Calculated properties

Al2 As1 Sb1 (space group I-42d) | r2SCAN | calculated smallest direct gap 1.58 eV
Ga20 O48 Ru1 Sc11 (space group F222) | HSE06 | calculated smallest direct gap 3.55 eV
Nb3 Sb2 Te5 (space group I-43m) | HSE06 | calculated smallest direct gap 1.50 eV | bandgap calculated with spin–orbit coupling (SOC) 1.17 eV
CuCrP2Se6 (space group C2) | HSE06 | calculated smallest direct gap 1.57 eV
Li5NbO5 (space group C2/m) | HSE06 | calculated smallest direct gap 4.77 eV
O7 U2 Y1 (space group R-3m) | HSE06 | calculated smallest direct gap 2.18 eV
Al2 O5 Pb1 (space group Cmcm) | HSE06 | calculated smallest direct gap 3.28 eV
Ga2 Hg1 O4 (space group Fd-3m) | HSE06 | calculated smallest direct gap 2.20 eV | bandgap calculated with spin–orbit coupling (SOC) 2.12 eV
O6 Pb1 Ti2 (space group C2/m) | HSE06 | calculated smallest direct gap 2.58 eV
double perovskite Ba2YBiO6 | HSE06 | calculated smallest direct gap 3.84 eV | bandgap calculated with spin–orbit coupling (SOC) 3.88 eV
Ca2 O1 Se1 (space group P4/nmm) | HSE06 | calculated smallest direct gap 3.49 eV
K2 Pd1 S2 (space group Immm) | HSE06 | calculated smallest direct gap 2.86 eV | bandgap calculated with spin–orbit coupling (SOC) 2.26 eV